First-principles data

vdW-DF3-opt1 run on RuCu3Al4 (space group Cmmm) finished: calculated Eg = 0.00 eV
LC-ωPBE run on SnGa2SiSe2 (space group R3m, #160) finished: calculated Eg = 4.16 eV
r2SCAN+rVV10 run on hcp In (space group P63/mmc) finished: calculated Eg = 0.00 eV [experiment: In (phase not stated): band gap 0 eV (a metal, no gap)]
B1WC run on Sn4S6SeTe (space group R3m) finished: calculated Eg = 1.06 eV
M08-SO run on WK2O4 (space group Fd-3m, #227) finished: calculated Eg = 8.88 eV
MS2 run on GaIn2P2Sb (space group Cm, #8) finished: calculated Eg = 0.19 eV
HSE06 run on CoYSi2 (space group Cmcm, #63) finished: calculated Eg = 0.00 eV
WC run on Bi2Mn2Sr (space group P-3m1, #164), at the lattice parameters of CaMn2Bi2 finished: calculated Eg = 0.00 eV
TASK run on MgCd2S3 (space group Immm) finished: calculated Eg = 1.87 eV
HSE06 run on HgNa2SiS2Se2 (space group C2, #5) finished: calculated Eg = 1.91 eV
DD-PBE0 run on Al2GaInSb4 (space group Cm, #8) finished: calculated Eg = 0.74 eV
CAM-B3LYP run on Ga3InNP2As (space group Pmm2, #25), (001) biaxial strain, ε = +1.5% finished: calculated Eg = 3.22 eV
HSE06 run on ordered CdS0.6Te0.4 (space group Imm2, #44) finished: calculated Eg = 1.10 eV [experiment: CdS0.6Te0.4 (alloy): optical gap 1.54 eV (film, direct allowed transition, Tauc plot)]
GLLB-SC run on HfBa6O8 (space group Fm-3m, #225), 2 GPa finished: calculated Eg = 5.68 eV
r2SCAN run on InAl3N4 (space group Amm2) finished: calculated Eg = 2.44 eV
PBEsol0 run on Zn3MgSTe3 (space group Amm2, #38) finished: calculated Eg = 2.03 eV